DFT (r2SCAN) predicts that PbMgCdF6 (space group P-31c) has a mean Bader basin volume (Pb) of 22.4 Å³, a mean Bader basin volume (Mg) of 4.5 Å³, a mean Bader basin volume (Cd) of 14.7 Å³ and a mean Bader basin volume (F) of 15.9 Å³. r²SCAN+rVV10 predicts that monoclinic CrPS4 (space group C2/m) has a mean Bader basin volume (Cr) of 9.8 Å³, a mean Bader basin volume (P) of 10.2 Å³ and a mean Bader basin volume (S) of 25.4 Å³. DFT (r2SCAN) gives FeNi3Pd4 (space group C2/m) a mean Bader basin volume (Fe) of 10.4 Å³, a mean Bader basin volume (Ni) of 11.1 Å³ and a mean Bader basin volume (Pd) of 15.3 Å³. DFT (r2SCAN) predicts that cubic GdMg2Ag (space group Fm-3m) has a mean Bader basin volume (Gd) of 24.8 Å³, a mean Bader basin volume (Mg) of 10.7 Å³ and a mean Bader basin volume (Ag) of 41.9 Å³.